Calculated properties

γ-GaSe [R3m] by r2SCAN+rVV10 and r2SCAN -> mean energy of the longitudinal polar phonons 31 meV
K₂P₃ [Fmmm, #69] by r2SCAN+rVV10 and r2SCAN -> mean energy of the longitudinal polar phonons 22 meV